Calculated properties

Compound; Case; Theory; Remark; Infrared intensity (per cell, field normal to the surface) [km/mol]
a-SiO2 surface at a coverage of 4.1 OH/nm²; "band of the Si-O stretch of OH bonded to Si (mixed with the motion of the slab's own bonds; 4 modes per cell) at the reacting site before the step O-H* + Hf(NEtMe)4 → O-Hf(NEtMe)3* + HNEtMe, in-plane cell area of 1.5 nm²"; rev-vdW-DF2; "not checked against measurements; one small patch, and a learned potential made the glass"; 250
Si(100)-(2×1), with one H on each dimer atom; "band of the Si-B stretch of B bonded to two Cl and Si (mixed with the symmetric B-Cl stretch of Cl bonded to B; one mode per cell) at the reacting site after the step Si-H* + BCl3 → Si-BCl2* + HCl, 1.2 nm² cell"; rev-vdW-DF2; "not checked against measurements; the product may have lower forms"; 42